DFT results

Au1 Pd1 Zr4 (#123); HISS; cell volume per atom 21 Å^3/atom
ordered AgZnAl0.5Ga0.5Te3 (#1); PET-OMat-S (machine-learned potential); cell volume per atom 31 Å^3/atom
Co2 Fe5 Ni1 Pt2 (#99); hybrid DFT (HSE06); N(E) within ~0.2 eV of E_F 0.316 states/eV per atom; spin polarization around the Fermi energy -35.92 %; largest single-site spin moment (m_max) 3.497 μB
Ba1 Se2 Zn1 (101) surface (#84), 8.5 Å film; HSE03+SOC; theoretical bandgap 2.9 eV